Simulation summary

Compound & Space group & System & observed & Method & Remark & Result \\
\hline
MoSi$_{2}$ & I4/mmm & (110) surface, axes: 3.2 × 3.2 × 7.9 Å & MoSi2 (I4/mmm): work function = 4.73 eV & RPBE//rev-vdW-DF2 & not checked against measurements & work function 4.0 eV \\
H$_{3}$O⁺-assisted cleavage of the Si–N bond of SiF$_{3}$-N(SiH$_{3}$)$_{2}$ (a Si3N4 model cluster) by H$_{3}$PO$_{4}$ in water & - & 3 further explicit waters, etchant at 1 mol/L, its parts already together, associative path & - & r2SCAN-D4/SMD//B3LYP-D4 & this method missed its lab check; ωB97M-V's Si-N barriers are far below those from measured etch rates & Gibbs energy barrier at 25 °C (largest rise from the reactants or any minimum reached first) 33.1 kJ/mol; log10 of the Eyring rate per bond in s⁻¹ (25 °C, 1 mol/L of preassociated etchant) 7.0 \\
amorphous SiO$_{2}$ bearing 4.1 silicon-bound CH$_{3}$ groups per square nanometer & - & C atom (bonded to 3 H and O; C-O 1.43 Å; one of 2 alike) of intact adsorbed Hf(OMe)4, coverage 0.69 per nm² & - & PBEsol ΔSCF on r2SCAN+rVV10 geometries & its lab check passed, but had no case like this; one small patch, and a learned potential made the glass & core-level C 1s binding energy (from the vacuum level of the adsorbate-free surface, calibrated to one measured line) 291.47 eV \\
gas-phase dissociative ionization e⁻ + HCOOMe → CH2OCHO⁺ + H + 2 e⁻ & - & parent molecule: methyl formate & - & r2SCAN-D4//ωB97X-D3(BJ) & - & thermochemical threshold energy at 0 K 12.04 eV \\